(110)-twinned MnP-type NiSi with Si replaced by P at the twin boundary, solute concentration per unit boundary area: 2.94 nm⁻²
functional: r²SCAN
minimum P-Ni distance: 2.23 Å
minimum P-Si distance: 2.57 Å
Bader charge of the P solute: -0.42 e
GB expansion along the plane normal, referenced to the clean GB: 0.00 Å